Crystal & Symmetry & System & Functional & Result \\
\hline
MgHg2CdS4 & I-42m & interstitial H & the study of a defect (r2SCAN+rVV10, against HSE06's band edges) & defect's formation energy in mid-gap, under the growth that favours it 0.78 eV \\
Ti(CO3)2 & R-3 & interstitial H & the study of a defect (r2SCAN+rVV10, against HSE06's band edges, with one trapped carrier's self-interaction removed) & defect's formation energy in mid-gap, under the growth that favours it -0.54 eV \\
magnesium titanium oxide Mg2Ti3O8 & P63mc & interstitial sodium (Na_i) & the study of a defect (r2SCAN, against HSE06's band edges, with one trapped carrier's self-interaction removed) & defect's formation energy in mid-gap, under the growth that favours it -0.61 eV; mid-gap cost of interstitial Na from its element -1.98 eV \\
wurtzite InP & P63mc & interstitial Mg & the study of a defect (r2SCAN+rVV10, against HSE06's band edges) & defect's formation energy in mid-gap, under the growth that favours it 1.50 eV; interstitial's formation energy in mid-gap, from its element 0.61 eV \\
Cu2CdGeSe2S2 & C2 & vanadium-on-germanium substitution & the study of a defect (r2SCAN, against HSE06's band edges) & defect's formation energy in mid-gap, under the growth that favours it 1.13 eV \\
As2Te2S & R-3m & interstitial Na & the study of a defect (r2SCAN+rVV10, against HSE06's band edges) & defect's formation energy in mid-gap, under the growth that favours it 1.42 eV; interstitial's formation energy in mid-gap, from its element -0.82 eV \\
Zn3TeSe2 & Cc & Ge on Te's site & the study of a defect (r2SCAN+rVV10, against HSE06's band edges, with one trapped carrier's self-interaction removed) & defect's formation energy in mid-gap, under the growth that favours it 1.91 eV; defect's formation energy in mid-gap on its cheapest site, under the growth that favours it 1.91 eV \\
barium bismuth oxide BaBi2O6 & P-31m & potassium-on-barium substitution (KBa) & the study of a defect (r2SCAN, against HSE06's band edges, with one trapped carrier's self-interaction removed) & defect's formation energy in mid-gap, under the growth that favours it 2.01 eV \\
LuAlO3 & Pnma & interstitial Zn & the study of a defect (r2SCAN, against HSE06's band edges) & defect's formation energy in mid-gap, under the growth that favours it 6.99 eV; interstitial's formation energy in mid-gap, from its element 6.99 eV \\
zinc indium tin oxide ZnIn2SnO6 & R3 & magnesium-on-tin substitution (MgSn) & the study of a defect (r2SCAN, against HSE06's band edges) & defect's formation energy in mid-gap, under the growth that favours it 3.22 eV \\
ordered Mg0.5Cd0.5S & P-4m2 & sodium-on-magnesium substitution (NaMg) & the study of a defect (r2SCAN, against HSE06's band edges, with one trapped carrier's self-interaction removed) & defect's formation energy in mid-gap, under the growth that favours it 0.60 eV \\
M-type YTaO4 & - & interstitial copper (Cu_i) & the study of a defect (r2SCAN, against HSE06's band edges) & defect's formation energy in mid-gap, under the growth that favours it 2.39 eV; interstitial's formation energy in mid-gap, from its element 2.39 eV \\
yttrium iridium oxide Y3IrO6 & R-3 & cobalt-on-iridium substitution (CoIr) & the study of a defect (r2SCAN, against HSE06's band edges, with one trapped carrier's self-interaction removed) & defect's formation energy in mid-gap, under the growth that favours it -1.15 eV \\
2H-SiC & - & indium-on-silicon substitution (InSi) & the study of a defect (r2SCAN, against HSE06's band edges, with one trapped carrier's self-interaction removed) & defect's formation energy in mid-gap, under the growth that favours it 3.05 eV \\
In4GeSe4 & Pa-3 & interstitial beryllium (Be_i) & the study of a defect (r2SCAN, against HSE06's band edges) & defect's formation energy in mid-gap, under the growth that favours it 0.64 eV; interstitial's formation energy in mid-gap, from its element 0.12 eV \\
In2AlSb3 & I-4m2 & interstitial C & the study of a defect (r2SCAN+rVV10, against HSE06's band edges) & defect's formation energy in mid-gap, under the growth that favours it 4.07 eV; interstitial's formation energy in mid-gap, from its element 4.07 eV \\
Al2SnO5 & Cmcm & Sc on Sn's site & the study of a defect (r2SCAN, against HSE06's band edges, with one trapped carrier's self-interaction removed) & defect's formation energy in mid-gap, under the growth that favours it 0.31 eV \\
Ag2HgSiTe2Se2 & C2 & arsenic-on-tellurium substitution (AsTe) & the study of a defect (r2SCAN+rVV10, against HSE06's band edges) & defect's formation energy in mid-gap, under the growth that favours it 0.47 eV \\
Al5C3N & P63/mmc & interstitial bromine (Br_i) & the study of a defect (r2SCAN, against HSE06's band edges, with one trapped carrier's self-interaction removed) & defect's formation energy in mid-gap, under the growth that favours it 7.80 eV; interstitial's formation energy in mid-gap, from its element 6.26 eV \\
alpha-Bi2O3 & - & iron-on-bismuth substitution (FeBi) & the study of a defect (r2SCAN, against HSE06's band edges) & defect's formation energy in mid-gap, under the growth that favours it 1.17 eV \\
mazorite (Ba3(PO4)2) & - & fluorine-on-oxygen substitution (FO) & the study of a defect (r2SCAN, against HSE06's band edges) & defect's formation energy in mid-gap, under the growth that favours it 1.26 eV \\
B & Pnnm & Mn on B's site & the study of a defect (r2SCAN, against HSE06's band edges) & defect's formation energy in mid-gap, under the growth that favours it 2.79 eV \\
ordered Cd0.75Zn0.25Te & I-42m & interstitial hydrogen (H_i) & the study of a defect (r2SCAN, against HSE06's band edges) & defect's formation energy in mid-gap, under the growth that favours it 1.83 eV \\
pyrochlore Cd2Ta2O7 & - & interstitial iron (Fe_i) & the study of a defect (r2SCAN, against HSE06's band edges) & defect's formation energy in mid-gap, under the growth that favours it -1.32 eV; interstitial's formation energy in mid-gap, from its element -1.44 eV \\
iridarsenite (IrAs2) & P21/c & interstitial hydrogen (H_i) & the study of a defect (r2SCAN, against HSE06's band edges) & defect's formation energy in mid-gap, under the growth that favours it 1.75 eV \\
Bi3SbTe6 & P21/m & interstitial Ga & the study of a defect (r2SCAN+rVV10, against HSE06's band edges) & defect's formation energy in mid-gap, under the growth that favours it 0.33 eV; interstitial's formation energy in mid-gap, from its element -0.30 eV \\
scheelite-type ScVO4 & I41/a & interstitial Ti & the study of a defect (r2SCAN, against HSE06's band edges) & defect's formation energy in mid-gap, under the growth that favours it 1.29 eV; interstitial's formation energy in mid-gap, from its element -4.26 eV \\
gallium aluminum phosphide GaAl2P3 & Cc & magnesium-on-gallium substitution (MgGa) & the study of a defect (r2SCAN, against HSE06's band edges) & defect's formation energy in mid-gap, under the growth that favours it 0.62 eV; defect's formation energy in mid-gap on its cheapest site, under the growth that favours it 0.62 eV \\
K2NiF4-type Ca2SiO4 & I4/mmm & interstitial lithium (Li_i) & the study of a defect (r2SCAN, against HSE06's band edges, with one trapped carrier's self-interaction removed) & defect's formation energy in mid-gap, under the growth that favours it 1.86 eV; interstitial's formation energy in mid-gap, from its element 1.10 eV \\
zincblende AlP & - & interstitial hydrogen (H_i) & the study of a defect (r2SCAN, against HSE06's band edges) & defect's formation energy in mid-gap, under the growth that favours it 1.92 eV \\
BeCdGe2As4 & I-4 & cadmium self-interstitial (Cd_i) & the study of a defect (r2SCAN, against HSE06's band edges) & defect's formation energy in mid-gap, under the growth that favours it 2.94 eV; interstitial's formation energy in mid-gap, from its element 2.79 eV \\
orthorhombic GeS2 & - & interstitial hydrogen (H_i) & the study of a defect (r2SCAN, against HSE06's band edges) & defect's formation energy in mid-gap, under the growth that favours it 1.24 eV \\